Simulation summary

formula & symmetry & system & theory & result \\
\hline
NbSi$_3$C$_2$Ge$_2$ & Cmm2 & - & PET-OMAD-S (machine-learned potential) & ΔE$_f$ 0.25 eV atom⁻¹ \\
ZnSc$_2$SiO$_6$ & P2$_1$/c & - & HSEsol & theoretical energy gap 6.24 eV \\
W$_2$TaZrN$_4$ & R-3m & - & rVV10 & density of states N(E) averaged over approximately E$_F$ ± 0.2 eV 0.482 states/eV per atom \\
Re$_4$S$_5$Se$_3$ & P3m1 & - & DFT-LDA & theoretical energy gap 0.00 eV \\
SnHgBa$_4$S$_6$ & P-3m1 & - & PET-OMat-S (machine-learned potential) & elastic stiffness coefficient c$_{11}$ -7.65 GPa; elastic stiffness coefficient c$_{12}$ 110.5 GPa; elastic stiffness coefficient c$_{13}$ 33.04 GPa; elastic stiffness coefficient c$_{33}$ 61.45 GPa; elastic stiffness coefficient c$_{44}$ -26.01 GPa \\
Re2Co4TlGa & R-3m & on the lattice of Mn2Co4TlGa & DFT (PBE) & average nearest-neighbor distance 2.409 Å; avg. NN distance at the Re site (14 neighbors) 2.725 Å \\
ordered Si$_{0.125}$Ge$_{0.875}$ & Amm2 & +2% [010] uniaxial strain, lateral dimensions fixed & GFN1-xTB (tight binding) & theoretical energy gap 0.00 eV \\
tin diselenide & - & freestanding sheet & PBE+D3(BJ) & electron affinity χ 5.20 eV \\